Simulation summary

crystal, case, method, remark, result
reaction Ir(EtCp)(cod)* → Ir(cyclo[C(CHCH3)CHCHCHCH])(cod)* + H* on Ir(111), "cod: 1,5-cyclooctadiene", RPBE//rev-vdW-DF2, "the reactant is unbound in this method, so this means little", "E_TS − E_IS, with the adsorbed reactant as initial state 1.11 eV"
reaction chain-C6* → 2 CCC* on Si-terminated C54-TiSi2(111), chain-C6: a chain of bare carbon atoms, rev-vdW-DF2, this method missed its lab check; the surface itself rearranges; a much lower path may exist, "E_TS − E_IS, with the adsorbed reactant as initial state 1.70 eV"
reaction Rh(MeCp)(chd)* → Rh(chd)* + (MeCp)* on Rh(111), "chd: 1,3-cyclohexadiene", r²SCAN+rVV10//rev-vdW-DF2, "the same calculation in rev-vdW-DF2 missed its lab check; the path may rise further; only an estimate, as no saddle converged; the slab's lower magnetic state isn't used", "E_TS − E_IS, with the adsorbed reactant as initial state 0.36 eV; apparent activation energy relative to the gas-phase reactant -1.37 eV"
"H loss from cyclo[C(CC)CHCHCHCHCH]* to the surface, giving cyclo[C(CC)CCHCHCHCH]* + H*, on Ru(10-15)", -, optB88-vdW//rev-vdW-DF2, the same calculation in rev-vdW-DF2 missed its lab check, "E_TS − E_IS, with the adsorbed reactant as initial state 0.76 eV"
Co(CH2CHCH)(CO)3(a) → Co(CO)3(a) + CH2CHCH(a) at the Si-terminated CoSi2(111) surface, -, rev-vdW-DF2, this method missed its lab check; further bonds break past the saddle, "E_TS − E_IS, with the adsorbed reactant as initial state 0.37 eV"
"SiBr* + * → Br* + Si* on Mo(110), with * a surface site", -, optB88-vdW//rev-vdW-DF2, the same calculation in rev-vdW-DF2 missed its lab check; the saddle is mainly another motion than the bond's breaking, "E_TS − E_IS, with the adsorbed reactant as initial state 0.25 eV"